Task: estimate the DFT (r2SCAN) result for Sc on Ga's site in zinc-blende GaAs (space group F-43m) (charge 0) (remark: such values missed their lab check, which had only other elements; one k-point can split like atoms by about 0.3 eV).
Answer: initial-state Ga 2p core-level shift (CLS) in binding energy vs. pristine bulk, mean over 3 atoms 4.0 Å from the defect centre 0.01 eV and initial-state Ga 2p core-level shift (CLS) in binding energy vs. pristine bulk, mean over 8 atoms 4.1 Å from the defect centre 0.00 eV

Task: estimate the DFT (r2SCAN) result for a nearest-neighbor Ca_Ga–V_N pair in wurtzite GaN (space group P63mc) (q = +2) (remark: such values missed their lab check, which had only other elements).
Answer: initial-state Ga 2p BE shift vs. pristine bulk (one atom at 2.8 Å from the defect center, lower-valued of 2 distinct environments there) 1.73 eV, initial-state ΔEB(Ga 2p) w.r.t. perfect crystal (avg. of 2 atoms at r = 2.8 Å from defect center, higher-valued of 2 site types at this r) 1.88 eV, initial-state Ga 2p core-level binding energy shift relative to the pristine crystal for an atom 3.1 Å from the defect center 0.68 eV and initial-state Ga 2p core-level shift (CLS) in binding energy vs. pristine bulk, mean over 2 atoms 3.4 Å from the defect centre 0.46 eV

Task: estimate the DFT (r2SCAN) result for an Ag_Ga center in monoclinic Ga2O3 (Ga site (6 × O, 1.94–2.07 Å), q = -2) (remark: such values missed their lab check, which had only other elements).
Answer: initial-state Ga 2p core-level shift (CLS) in binding energy vs. pristine bulk, mean over 2 atoms 3.0 Å from the defect centre -0.70 eV, initial-state Ga 2p core-level binding energy shift relative to the pristine crystal, averaged over 2 atoms at 3.1 Å from the defect center (lower value of 2 inequivalent site types at that distance) -0.91 eV, initial-state ΔEB(Ga 2p) w.r.t. perfect crystal (one atom at r = 3.1 Å from defect center, higher-valued of 2 site types at this r) -0.69 eV and initial-state Ga 2p core-level shift (CLS) in binding energy vs. pristine bulk, mean over 2 atoms 3.3 Å from the defect centre -0.85 eV

Q: What does DFT (r2SCAN) give for an Ir_Ga center in CuAu-type In0.5Ga0.5As (+2 charge state, (001) monolayer superlattice of In and Ga planes approximating the largely random alloy) (remark: such values missed their lab check, which had only other elements; one k-point can split like atoms by about 0.3 eV)?
A: The initial-state Ga 2p core-level shift (CLS) in binding energy vs. pristine bulk, mean over 4 atoms 4.2 Å from the defect centre is 0.37 eV and the initial-state In 3d core-level shift (CLS) in binding energy vs. pristine bulk, mean over 8 atoms 4.2 Å from the defect centre is 0.41 eV.

Q: What does DFT (r2SCAN) give for a nearest-neighbor N_P–V_P pair in 3C-GaP (q = +1) (remark: such values missed their lab check, which had only other elements; one k-point can split like atoms by about 0.3 eV)?
A: The initial-state Ga 2p core-level binding energy shift relative to the pristine crystal for an atom 1.5 Å from the defect center is 1.33 eV, the initial-state Ga 2p BE shift vs. pristine bulk (one atom at 2.8 Å from the defect center, lower-valued of 2 distinct environments there) is 0.70 eV, the initial-state ΔEB(Ga 2p) w.r.t. perfect crystal (one atom at r = 2.8 Å from defect center, higher-valued of 2 site types at this r) is 0.78 eV, the initial-state Ga 2p core-level binding energy shift relative to the pristine crystal for an atom 2.9 Å from the defect center is 0.76 eV, the initial-state P 2p core-level binding energy shift relative to the pristine crystal for an atom 3.1 Å from the defect center is 0.37 eV and the initial-state P 2p core-level shift (CLS) in binding energy vs. pristine bulk, mean over 2 atoms 3.2 Å from the defect centre is 0.50 eV.